Computed values

formula & space group & system & theory & remark & result \\
\hline
α-alumina & No. 167 & tungsten at an interstitial site, net spin 2 μB at charge +2 and 1 μB at charge +1 & HISS & such values missed their lab check & photoluminescence linewidth at 0 K for recombination of a conduction-band electron with the defect in charge state +2 0.75 eV; PL FWHM (0 K, hole capture, initial charge +1) 0.75 eV \\
amorphous InGaZnO_x (In/Ga/Zn molar ratio 1/2/1) & - & O atom (bonded to 2 In and 2 Ga; 3.06 Å from the defect) at interstitial H (charge +1; as a hydroxyl; nearest metals Ga at 2.5 Å, Ga at 2.5 Å, Zn at 2.9 Å, In at 3.0 Å and In at 4.0 Å) & LAK on r2SCAN geometries & such values missed their lab check; a learned potential made the glass; includes a lasting rearrangement of the glass & ¹⁷O C_Q -2.64 MHz \\